{"compound": "chalcopyrite CuGaTe2", "space_group": "I-42d, No. 122", "system": "scandium dopant on a gallium site (Sc_Ga), 1 out of 8", "method": "r2SCAN", "lattice constant a [Å]": 6.055, "lattice constant c [Å]": 12.10, "mean distance from the doped site to its 4 nearest neighbours [Å]": 2.783, "change in volume per atom [%]": 1.452}